Computed values

According to HSE06, orthorhombic InAsO₄ [Cmcm] has a computed direct gap Eg^dir of 3.72 eV, a computed band gap including spin-orbit coupling of 3.52 eV, a density of 5.30 g/cc and an energy relative to competing phases of -83 meV/atom.